Simulation summary

When Li$_5$TcN$_4$ [Pmmn] is calculated with hybrid DFT (HSE06), the calculated band gap is 3.3 eV.